DFT results

[r²SCAN] amorphous magnesium silicon oxynitride (Si/(Mg+Si) = 0.5, N/(N+O) = 0.4) (remark: a learned potential made the glass): static dielectric constant = 8.95